Simulation summary

perovskite BaZrO3 containing 1 Ba vacancy and 2 interstitial H per 8 formula units, lowest arrangement found, stress-free, space group Pmm2, pseudocubic axes a ≤ b ≤ c by DFT-LDA (remark: the same calculation in r2SCAN+rVV10 missed its lab check) => soft-mode frequency along a 55 cm-1, soft-mode frequency along b 134 cm-1, soft-mode frequency along c 99 cm-1, soft-mode share of the ionic permittivity along a 0.12, soft-mode share of the ionic permittivity along b 0.11, soft-mode share of the ionic permittivity along c 0.20
rutile TiO2 with 2 La for Ti and 2 interstitial Li in 8 formula units, lowest arrangement found, stress-free, space group P1, the ideal rutile cell's axes a ≤ b by DFT (PBEsol) (remark: the same calculation in r2SCAN+rVV10 missed its lab check; the rutile cell is partly reconstructed; undoped rutile TiO2 comes out much too soft) => soft-mode frequency along a 213 cm-1, soft-mode frequency along b 165 cm-1, soft-mode frequency along c 222 cm-1, soft-mode share of the ionic permittivity along a 0.09, soft-mode share of the ionic permittivity along b 0.07, soft-mode share of the ionic permittivity along c 0.08
defective SrZrO3 in the perovskite structure with 1 Sr vacancy and 2 Zr-site Ta per 8 f.u., lowest arrangement found, stress-free, space group P1, pseudocubic axes a ≤ b ≤ c by r2SCAN+rVV10 (remark: this method missed its lab check; the cell is polar, so this may be a frozen ferroelectric's response) => soft-mode frequency along a 209 cm-1, soft-mode frequency along b 219 cm-1, soft-mode frequency along c 212 cm-1, soft-mode share of the ionic permittivity along a 0.18, soft-mode share of the ionic permittivity along b 0.12, soft-mode share of the ionic permittivity along c 0.10
rocksalt MgO with 2 substitutional Ga_Mg and 1 V_Mg per 16 f.u., lowest arrangement found, stress-free, space group I4/mmm, pseudocubic axes a ≤ b ≤ c by DFT-LDA (remark: the same calculation in r2SCAN+rVV10 missed its lab check) => soft-mode frequency along a 366 cm-1, soft-mode frequency along b 366 cm-1, soft-mode frequency along c 163 cm-1, soft-mode share of the ionic permittivity along a 0.14, soft-mode share of the ionic permittivity along b 0.14, soft-mode share of the ionic permittivity along c 0.33